compound	space group	system	functional	remark	result
amorphous InGaZnO4 of low density (5.53 g/cm³)	-	O atom (bonded to 1 In and 3 Zn at 1.93 to 2.31 Å), defect-free, quenched sample 5	HSE06 on r2SCAN geometries	such values missed their lab check; a learned potential made the glass	¹⁷O quadrupolar coupling constant C_Q 2.81 MHz
a-Ga-Zn-O (cation ratio Ga:Zn = 1:5)	-	Zn atom (bonded to 4 O; 3.91 Å from the defect) at interstitial H (charge -1; as H on metal; nearest metals Ga at 1.6 Å, Zn at 2.0 Å, Zn at 2.8 Å, Zn at 2.9 Å and Zn at 3.1 Å)	LAK on r2SCAN geometries	such values missed their lab check; a learned potential made the glass; usually not the lowest form at this charge; includes a lasting rearrangement of the glass	⁶⁷Zn quadrupole coupling constant (C_Q) 24.5 MHz
breaking of the silicon–silicon bond in Si(SiH3)(SnH3)(OH)-SiH3 (a molecular model of SiGeSn) by the F⁻ ion in water	-	3 further explicit waters, etchant at 1 mol/L, an alternative to the lowest path found, associative path	ωB97M-V/SMD//B3LYP-D4	this method missed its lab check	maximum Gibbs energy rise from the reactants or any minimum to a later transition state at 25 °C 71.4 kJ/mol
Mo (110), bare	-	dicarbonyl(methylcyclopentadienyl)(nitrosyl)molybdenum adsorbed on a full inhibitor layer of (dimethylamino)trimethylsilane (bound by SiMe3(NMe2) → SiC5H14N* + ½ H2; 2.0 per nm²), 1.54 nm² cell	r2SCAN+rVV10	not checked against measurements; it binds more strongly between the inhibitors	molecular adsorption energy, E(surface + molecule) − E(surface) − E(molecule) -0.53 eV
Hf1 O4 Zr1	Pc, #7	Si_{Hf}-C_{O} complex, polar orthorhombic phase, Hf and Zr in alternate (001) planes, charge -2, on the O site with 2 Hf at 2.13 to 2.25 Å and 2 Zr at 2.13 to 2.26 Å, atom: Si with 3 O at 1.68 to 1.71 Å and 1 C at 1.82 Å, part of the defect	DFT-r2SCAN	-	ground-state Bader charge of Si 2.99 e
a-SiO2 slab carrying 1.4 free OH per nm² of surface	-	etch step (*O)2SiF2 + H2O(g) → (*O)SiF2(OH) + *OH (H2O breaking the Si-O back bond; once the site has reacted with 1 HF), at the Si that starts bonded to F at 1.58, F at 1.58, O at 1.59 and O at 1.60 Å, whose 1.60 Å bond breaks, 1.45 nm² cell	HSE06-D3(BJ)//r2SCAN+rVV10 with a CCSD(T) cluster correction	r2SCAN+rVV10 missed its lab check on barriers; one patch of a glass that a learned potential made; one site of one small amorphous model; the surface is metastable, as it has a lower form	energy barrier from the adsorbed reactants to the transition state 1.20 eV; barrier height relative to the separated reactants 0.85 eV; Ea,rev 0.88 eV; overall energy barrier (largest rise from any state to a later one) 1.20 eV
a-In-Zn-O (cation ratio In:Zn = 1:1)	-	O atom (bonded to 3 In and 1 Zn; 3.03 Å from the defect) at interstitial H (charge -1; as a hydroxyl; nearest metals In at 2.3 Å, In at 2.7 Å, Zn at 2.8 Å, In at 2.8 Å and Zn at 3.0 Å)	DFT-r2SCAN	such values missed their lab check; a learned potential made the glass; it may ionize in a larger cell; metals trap two of the electrons, and in HSE06 such forms are almost never as stable as charge +1; includes a lasting rearrangement of the glass	¹⁷O quadrupolar coupling constant C_Q -1.93 MHz; electric-field-gradient (EFG) asymmetry η 0.08
LiAg2Ge	Fm-3m	-	DFT-r2SCAN	not checked against measurements	ballistic conductance per unit area across the (001) plane 0.640 ×10¹⁵ S/m²; ballistic conductance per unit area across the (110) plane 0.634 ×10¹⁵ S/m²; ballistic conductance per unit area across the (111) plane 0.641 ×10¹⁵ S/m²; mean ballistic G/A, averaged over all planes 0.637 ×10¹⁵ S/m²
polar orthorhombic (Pca21) Hf0.5Zr0.5O2 with Sn on 6.25% of the cation sites and uncompensated vacancies on 1.56% of the O sites	-	stress-free, one quasi-random Hf15Zr15Sn2O63 cell, single domain, axis 1 the long one and 3 along the polarization as counted from fluorite	DFT-r2SCAN	not checked against measurements	elastic stiffness constant C11 321 GPa; elastic stiffness constant C22 374 GPa; elastic stiffness constant C33 372 GPa; elastic stiffness constant C23 119 GPa; elastic stiffness constant C13 86 GPa; elastic stiffness constant C12 118 GPa
wurtzite Ga0.75Sc0.25N with Y on 16.7% of the cation sites	-	stress-free, one quasi-random Ga28Sc12Y8N48 cell, single domain	DFT-r2SCAN	not checked against measurements	e33 2.19 C m⁻²; e31 -0.58 C m⁻²; e15 -0.26 C m⁻²; e31,f -1.96 C m⁻²
Co(CO)2* dissociation into Co(CO)* and CO* on Co(0001)	-	-	rev-vdW-DF2	this method puts whole depositions too far uphill	reaction energy E_rxn, non-interacting separate adsorbates 0.17 eV
Si	Fd-3m, #227	ordered alloy with Ge substituting for 1 of 2 Si atoms, neutral SiGe cell of symmetry F-43m, in tension along [111], other stresses relaxed	RPBE	-	true tensile stress σ at ε = 1% 1.48 GPa; true tensile stress σ at ε = 2.5% 3.61 GPa; true tensile stress σ at ε = 5% 6.82 GPa; true tensile stress σ at ε = 7.5% 9.56 GPa; true tensile stress σ at ε = 10% 11.7 GPa; true tensile stress σ at ε = 12.5% 13.2 GPa
a-Si3N4 surface bearing 4.3 NH2 groups and 4.3 NH groups per nm²	-	reaction N-H* + BCl3 → N-BCl2* + HCl, 1.16 nm² cell, gas at 10 Pa	transition-state theory on ωB97M-V//r2SCAN+rVV10	r2SCAN+rVV10 missed its lab check on sticking probabilities; includes a surface proton's move; its edge-sharing tetrahedra may be unusually reactive; one patch of a glass that a learned potential made; the adsorbed by-product has given its proton to another atom; the slab has a lower form	log10 of the site-normalized net reaction rate in s⁻¹ at 150 °C, with competing channels neglected 3.9; log10 of the site-normalized net reaction rate in s⁻¹ at 250 °C, with competing channels neglected 4.3; log10 of the site-normalized net reaction rate in s⁻¹ at 350 °C, with competing channels neglected 4.3; log10 of the site-normalized net reaction rate in s⁻¹ at 450 °C, with competing channels neglected 4.3
a-SiO_x with x = 1.5 (simulation cell: Si44O66)	-	reaction Si-Si + NH3 → Si-NH2 + H-Si of one molecule with one Si-Si bond, at one 2.33 Å bond picked as typical, with the attacked Si bonded to 3 O and 1 Si, and the leaving Si to 1 O and 3 Si at angles of 104°, 108° and 114° to the bond	r2SCAN+rVV10	not checked against measurements; the glass is a bond-switching model; other bonds change too	energy of the pre-reaction complex relative to the gas-phase molecule and the bare glass -0.27 eV
reaction Ir(EtCp)(CO)2(g) + 1/2 H2O2(g) → Ir(s) + cyclo[C(CHCH3)CHCHCHCH](g) + 2 CO(g) + H2O(g)	-	-	RPBE//rev-vdW-DF2	this method missed its lab check, putting depositions too far uphill	ZPE-uncorrected reaction energy (electronic energies only) 0.55 eV; ΔrG at 200 °C, pi = 1 bar for every gas -1.45 eV; ΔrG at 300 °C, pi = 1 bar for every gas -1.82 eV; ΔrG at 400 °C, pi = 1 bar for every gas -2.20 eV
Al(CH3CH(CH2)CH3)2Cp adsorbed on Al-terminated RuAl(100)	-	-	rev-vdW-DF2	-	ΔZPE_ads -0.07 eV; Bader charge on the adsorbate (net) -1.77 e; ΔΦ upon adsorption (1 adsorbate per 1.61 nm²) 0.00 eV; largest harmonic frequency of the adsorbed species 3081 cm⁻¹